Simulation summary

Formula	Symmetry	Case	Functional	Remark	Result
orthorhombic Pd$_{2}$InAs (100) surface	Pmn2$_{1}$	7.1 Å film	DFT-r2SCAN	-	density of states within about 0.2 eV of the Fermi level 0.427 states/eV per atom
monoclinic PdPtS$_{2}$ (100) surface	P2/m	15.3 Å film	DFT-PBE	doubtful: the gap is so narrow that the bands may be crossed or inverted	calculated band gap 0.11 eV
InAlAsSb	P3m1	-	DFT-PBEsol	-	lattice constant a 4.293 Å; lattice constant c 7.139 Å; density 4.932 g/cm³; mean distance to the nearest neighbour 2.611 Å; mean distance from Al to its 4 nearest neighbours 2.593 Å
orthorhombic TiCoSi	Pnma	-	DFT-PBE	-	formation energy -0.81 eV/atom
monoclinic LiAgSe (100) surface	P2$_{1}$	12.3 Å film	DFT-PBEsol	-	calculated band gap 1.29 eV
monoclinic PdPt$_{3}$Ge$_{4}$	Pm	-	SevenNet-l3i5 (machine-learned potential)	-	bulk modulus 129 GPa
monoclinic ZrTiSe$_{2}$Te$_{2}$	Pm	two-dimensional (2D) nanosheet, 1 layer	DFT (LDA)	-	calculated band gap 0.00 eV
K$_{2}$PtC$_{2}$	-	thin film exposing the (11-20) face, about 10 Å thick (on the ordered crystal's own axes), with Cs for the outermost K	HSE06@PBE	-	calculated band gap 1.71 eV
monoclinic Ta$_{2}$AsP	Pc	-	r2SCAN+D3(BJ)	-	formation energy -0.85 eV/atom
monoclinic TaZrS$_{4}$	P2/m	neutral Ta antisite on the Zr site (TaZr), 24-atom cell	PBE+rVV10L	-	density of states within about 0.4 eV of the Fermi level 0.403 states/eV per atom
orthorhombic TiMoN	Imma	-	DFT-PBEsol	without LO-TO splitting	highest zone-center phonon frequency 639 cm-1
MnFePdNi	Pmm2	-	PET-OMat-S (machine-learned potential)	-	formation energy -0.05 eV/atom